Computed values

(2×2) phase of fcc-site O on Ir(111) at 1/4 ML coverage, surface Ir atom (bonded to 9 Ir, and to C and Al of the adsorbate; 1.1 Å below the adsorbate-free surface's top heavy atom) beside reacted AlMe2Cl (split into CH3AlCl (on Ir and O) and CH3 (on O)), coverage 0.98 per nm² | r²SCAN ΔSCF on r²SCAN+rVV10 geometries (remark: its lab check passed, but had no case like this; other products may be lower) | Ir 4f7/2 core-level binding energy (CLBE, Fermi-level reference, aligned to one measured peak) 60.45 eV | Ir 4f7/2 BE shift from the substrate signal -0.36 eV | Ir 4f7/2 BE shift from the substrate line (initial-state part only) -0.54 eV | Ir 4f7/2 XPS shift due to final-state effects, measured from the substrate's own peak 0.18 eV